Calculated properties

r2SCAN-D4/SMD//B3LYP-D4 predicts that HF2⁻ etching of the Sn–O bond in Sn(OH)3–OGa(OH)2(H2O) in aqueous solution, as a cluster model of an oxide of In, Ga, Zn or Sn such as IGZO or ITO (plus 3 explicit H2O, etchant conc. 1 M, route beginning with attachment of the incoming group to the metal) (remark: this method missed its lab check; the change with temperature is unreliable; the metal has fewer neighbors than in many solids, so may react far more easily than its film; the metal may hold too few waters; ωB97M-V's barriers on metals are below measured ones; forms with a further bridge, which can be much lower, were left out) has a log10 of the Eyring rate constant per bond (s⁻¹) at 80 °C and 1 M etchant of 7.1.

r2SCAN on r2SCAN+rVV10 geometries predicts that a B atom (bonded to 3 Cl, and to O of the surface) of intact adsorbed BCl3 on clean monoclinic ZrO2(-111) surface (θ = 0.75 nm⁻²) has a Q_Bader of B (ground state) of 2.12 e, a final-state Bader charge of B, including the core-hole charge of 1.11 e and an adsorbate Bader electron gain in the core-hole state (overstates charge transfer) of 0.48.

ωB97M-V/SMD//B3LYP-D4 with 12 explicit outer waters predicts that the aqueous equilibrium [Bi(NH2OH)(H2O)7]³⁺ ⇌ [Bi(NH2OH)(OH)(H2O)5]²⁺ + H2O + H⁺ (ligand, in any protonation state: hydroxylamine) (remark: this method missed its lab check; the method's mean absolute error on like measurements is 1.6 log units) has an acid dissociation exponent at 25 °C of 3.4 and a standard Gibbs energy of reaction (ΔrG°) at 25 °C of 19.7 kJ mol⁻¹.

r2SCAN gives the nitrogen–vacancy complex (N_{O}–Vac_{O}) in cubic yttrium(III) oxide (charge +1, C1 symmetry, atom: the defect's N, with 4 Y as neighbours) a largest eigenvalue of the on-site force-constant matrix (all other atoms held fixed) of 19.8 eV/Å², a second-largest eigenvalue of the single-atom Hessian (all other atoms frozen) of 10.5 eV/Å² and a smallest eigenvalue of the on-site force-constant matrix with all other atoms held fixed of 5.06 eV/Å².

r2SCAN+rVV10 predicts that TiO2 (anatase, 16 f.u.) with Ti partially replaced by 1 Y and 1 Sb (lowest in energy of the arrangements tried, cell shape and volume relaxed, space group C2) (remark: not checked against measurements) has a maximum displacement of oxygen atoms from their ideal sites of 0.25 Å.

rev-vdW-DF2 gives solid Zr(C6H10NO)2(NEt2)2 (C6H10NO has SMILES CN=C(C)C=C(C)[O-]) (molecular crystal, space group C2/c, 2 formula units per primitive cell) (remark: this method missed its lab check on differences between like compounds; this functional's sublimation energies depend on the pseudopotentials) a subl. enthalpy (298 K) of 131.1 kJ mol⁻¹.

r2SCAN+rVV10 on rescaled r2SCAN geometries predicts that P trapped at a vacancy of Si in IrSi in Pnma (P next to 6 Ir and 2 Si, including the vacancy's formation, P taken from PH3 with release of H2, removed Si referred to the pure element) (remark: not checked against measurements) has an energy of solution ΔE_sol (ZPE not included) of 0.16 eV and a zero-point-corrected dissolution energy (zero-point term from r²SCAN) of -0.02 eV.

RPBE on r2SCAN geometries gives silver diffusing by the vacancy mechanism in V2AlC (vanadium aluminium carbide) in P63/mmc, no. 194 (substituting for Al, as a complex with a vacant Al site) (remark: not checked against measurements) a solute–vacancy binding energy (positive = attractive) of -0.07 eV.

HSE06 on r2SCAN geometries gives InGaZnO4 (R3m) with P on 11.1% of the Ga sites (1.4×10²¹ cm⁻³) (crystal with Ga and Zn in separate layers, periodic array of neutral dopants, at the undoped r2SCAN lattice, site symmetry m, no spin-orbit coupling) (remark: not checked against measurements; another form is close in energy, and other methods may prefer it) a n/ND of 2.

r2SCAN on r2SCAN+rVV10 geometries predicts that the reaction Ge-Se + HCl → Ge-Cl + H-Se of one molecule with one Ge-Se bond in glassy GeSe2 (one typical bond, r = 2.35 Å, θ(Ge–Se–Ge) = 107°, nearest neighbors of attacked Ge: 4 Se, of leaving Se: 2 Ge) (remark: not checked against measurements; a learned potential made the glass) has a pre-reactive complex energy relative to the separated reactants (free molecule and empty glass) of 0.57 eV.

HSE06 predicts that a substitutional tungsten dopant in cubic diamond (carbon) (μ_tot(q = 0) = 2 μB, μ_tot(q = -1) = 1 μB) (remark: such energies were too low in their lab check) has a vertical emission energy for radiative electron capture at charge state 0 of 0.99 eV, a vertical optical transition energy for electron ionization at q = -1 of 1.05 eV, a vertical emission energy for radiative capture of a hole by the defect in charge state -1 of 4.25 eV and a vertical photoionization energy for hole emission from charge state 0 of 4.30 eV.

RPBE//r2SCAN+rVV10 gives the ligand transfer F* + SiBr4 → Br* + SiFBr3, which hands Br to a top Sc atom (originally bonded to 5 F) on ScF3(100) slab at its fivefold-coordinated site (1.62 nm² supercell) (remark: r2SCAN+rVV10 missed its lab check on barriers) an activation barrier relative to the adsorbed state of 0.60 eV, a saddle-point energy relative to the separated reactants of 0.89 eV and a reverse reaction barrier with the products still adsorbed of 0.45 eV.

PBEsol on HSE06 geometries predicts that gold substituting for aluminum in alpha-aluminium oxide in R-3c, no. 167 (q = -1, S = 1/2, approximately C1 symmetry) has a total spin population on the Al atoms of 0.00 electrons, a total spin population on the Au atoms of 0.51 electrons and a total spin population on the O atoms of 0.49 electrons.

r2SCAN gives a substitutional chromium dopant in Os (osmium) in P63/mmc, no. 194 (remark: not checked against measurements) a heat of solution of Cr from bulk chromium of 0.07 eV.

rev-vdW-DF2 predicts that atomic hydrogen adsorbed on the Si-terminated (110) surface of Mo3Si with 3.0 preadsorbed CO per nm² (supercell area of 1.35 nm²) (remark: this method missed its lab check on clean surfaces) has a formation energy w.r.t. H2 gas of -0.11 eV and a change in adsorbate binding energy from the clean surface (positive = weakened, negative = strengthened) of -0.02 eV.

DD-PBE0 on HSE06 geometries predicts that the chlorine–phosphorus complex (Cl_{C}–P_{Si}) in 4H-carborundum (4H polytype, charge -1, spin 1/2, on the hexagonal site of C and the quasi-cubic site of Si, about C1 symmetry, nucleus: Cl with 2 Si at 2.11 to 2.41 Å, part of the defect, 2.41 Å from the atom with the most spin) (remark: the isotropic part lacks core polarization) has a ³⁵Cl isotropic HFCC of 27.4 MHz and an anisotropic HFCC b for ³⁵Cl (A∥ = a_iso + 2b) of 3.03 MHz.

rev-vdW-DF2 gives a bilayer of WSSe (S-W-Se from the bottom) on WSSe (Se-W-S from the bottom) in AbA AbA stacking (anion sites in capitals, lowest plane first, at a biaxial strain of +2%) (remark: not checked against measurements; sensitive to the choice of valence shells) a relative energy with respect to AbA BcB stacking of 80.42 meV per unit cell and a vdW gap d_vdW (atomic plane to atomic plane) of 3.630 Å.

r2SCAN+rVV10 on rev-vdW-DF2 geometries gives an ordered monolayer of the thiol C11H24S (R-SH → RS* + H*, R = undecyl, H* on a surface anion) on bare wurtzite ZnO(10-10) (3.98 molecules per nm², 2 per cell) (remark: this kind of calculation missed its lab check; such changes were mostly too negative) a ΔWF upon coating (vacuum-level offset, band bending not included) of -0.70 eV.

DD-PBE0 + transition-state theory with r2SCAN prefactors gives interstitial F in amorphous In-Ga oxide (In:Ga = 1:5) (mean over sites) (remark: a learned potential made the glass; not checked against measurements; a lower hop is often missed; one hop doesn't show how mobile it is) a log10 k_hop for F relocating by its lowest-barrier hop, k in s⁻¹, q = -1, 100 °C of 0.5, a log10 k_hop for F relocating by its lowest-barrier hop, k in s⁻¹, q = -1, 250 °C of 4.0 and a log10 k_hop for F relocating by its lowest-barrier hop, k in s⁻¹, q = -1, 400 °C of 6.0.

LAK on r2SCAN geometries gives an H atom (neighbours In at 1.87 Å (which has 4 O), In at 2.00 Å (4 O); nearest O at 2.88 and 2.88 Å) at an O vacancy holding one H (charge +1; as H on metal; the missing O was bonded to 3 In and 1 Zn; nearest metals In at 2.2 Å, In at 2.3 Å, Zn at 2.7 Å, In at 2.7 Å and Zn at 3.6 Å) in amorphous 10:1:1 indium-gallium-zinc oxide (remark: such values missed their lab check, which had only other elements; a learned potential made the glass) a ²H NMR quadrupolar coupling parameter C_Q of 0.060 MHz and an EFG tensor asymmetry of 0.16.

r2SCAN gives an O atom (bonded to 1 In and 3 Zn; 3.91 Å from the defect) at interstitial H (charge -1; as H on metal; nearest metals Zn at 1.7 Å, Zn at 1.7 Å, Zn at 2.1 Å, Zn at 2.6 Å and In at 3.1 Å) in a-InZnO (In:Zn = 1:5) (remark: not checked against measurements; a learned potential made the glass; usually not the lowest form at this charge; without the cell's charged background, about 0.2 eV higher per unit of positive charge; with the core hole its sign may differ) an initial-state O 1s core-level binding energy shift relative to the O average in the defect-free film of -0.58 eV and an O 1s binding energy shift in the initial-state approximation, relative to the same atom without the defect of -0.19 eV.

r2SCAN predicts that an In atom (bonded to 5 O; 2.58 Å from the defect) at an O vacancy (charge +2; the missing O was bonded to 1 In, 1 Ga and 2 Zn; nearest metals Ga at 2.1 Å, Zn at 2.4 Å, In at 2.6 Å, Zn at 2.8 Å and In at 3.1 Å) in amorphous In-Ga-Zn oxide (In:Ga:Zn = 2:1:2) (remark: such values missed their lab check, which had only other elements; a learned potential made the glass; includes a lasting rearrangement of the glass) has a nuclear quadrupole interaction constant C_Q(¹¹⁵In) of 182 MHz and an EFG tensor asymmetry of 0.28.

TASK predicts that missing O atom with N added, near the boundary of amorphous HfO2 on amorphous SiO2 (model 2) (at a depth of 1.0 Å in amorphous HfO2 from interface 1) (remark: one site in one model; a metastable level in HSE06; includes a wider rearrangement of the stack; an unsure charge correction; the same calculation in HSE06 missed its lab check) has a defect level (+4/+3) above EV of a-HfO2 of 1.36 eV.

LDA predicts that Mn at the symmetric Σ9 (114)[1-10] tilt GB in Rh (fcc) (taking the place of rhodium atoms, 3.26 solute atoms per square nanometre) has a Mn dopant magnetic moment of 3.42 Bohr magnetons.